Computed values

4H-SiC with SiO₂ films on its polar faces, O atom (bonded to 1 H at 0.97 Å and 1 Si at 1.65 Å with an angle of 112°; bonded to the added H; 3.1 Å into the amorphous SiO2 from the interface at the Si face (0001) of 4H-SiC) at interstitial H (charge +1; 3.8 Å into the amorphous SiO2 from the interface at the Si face (0001) of 4H-SiC) in a stack by r2SCAN ΔSCF on HSE06 geometries (remark: atoms' shifts narrowly missed their lab check; one small model of the interface; a bond of the stack has broken) → O 1s BE shift (reference: mean peak position inside the amorphous SiO₂, defect absent) 1.53 eV
H at the Σ3 (112)[1-10] symmetric tilt grain boundary in fcc Rh, one solute atom per 0.71 nm² by r2SCAN (remark: not checked against measurements) → interstitial-solute surface segregation energy, bulk Rh reference, as-cleaved solute position (negative for favorable segregation) -0.81 eV
Mo(110)-(2×1)-O (θ = 1/2, 3-fold hollow sites), surface Mo atom (bonded to 2 O and 10 Mo, and to O of the adsorbate; 1.1 Å below the adsorbate-free surface's top heavy atom) beside intact adsorbed EtOH, areal coverage of 0.89 per square nanometer by r2SCAN+rVV10 → min. Mo-O bond distance 2.04 Å, Mo-O bond length (max) 2.09 Å, shortest Mo–Mo bond 2.60 Å, largest bonded Mo–Mo distance 3.17 Å, molybdenum–oxygen bond distance to the adsorbate 2.38 Å
the gas-phase dissociative electron attachment e⁻ + Rh(PF3) → Rh + PF3⁻ by B2GP-PLYP-D3(BJ)//ωB97X-D3(BJ) (remark: not checked against measurements; a ground state's spin is unsure; an atom's spin-orbit lowering may be too small) → thermochemical threshold at 0 K 2.72 eV
gas-phase reaction Ge(NEt2)4 → GeH(NEt2)3 + EtN=CHMe by transition-state theory on ωB97M-V//PBE0-D3(BJ) (remark: not checked against measurements) → log10 of the first-order rate coefficient at the high-pressure limit, in s⁻¹, at 200 °C -19.6, log10 of the first-order rate coefficient at the high-pressure limit, in s⁻¹, at 300 °C -13.8, log10 of the first-order rate coefficient at the high-pressure limit, in s⁻¹, at 400 °C -9.7
CH₃C(CH₂)NH₂* on Al-terminated θ-CuAl₂(001) by rev-vdW-DF2 (remark: this method missed its lab check on binding energies) → Gibbs free energy change on adsorption (harmonic) at 200 °C and 10 Pa -0.37 eV, Gibbs free energy change on adsorption (harmonic) at 300 °C and 10 Pa -0.08 eV, Gibbs free energy change on adsorption (harmonic) at 400 °C and 10 Pa 0.22 eV
a single Ru adatom on two layers of pseudomorphic Ta on W(110) by RPBE (remark: not checked against measurements; the added element's arrangement is assumed) → lowest-barrier direction's hop activation energy 0.613 eV
hydroxylated α-Al₂O₃(0001) (15.3 bridging OH/nm²), C atom (in C13H17HfO; bonded to 3 H and C; C-C 1.49 Å) of the adsorbed product of the step O-H* + Hf(MeCp)2Me(OMe) → O-Hf(MeCp)2(OMe)* + CH4, areal coverage of 0.73 per square nanometer by r2SCAN+rVV10 (remark: the product may have lower forms) → d_C-H 1.09 Å, vertical distance above the highest heavy atom of the adsorbate-free surface 4.4 Å